Simulation summary

Er2Fe14Ga3C2 (C2/m, no. 12) / PBE / cell volume per atom 12.6 Å^3/atom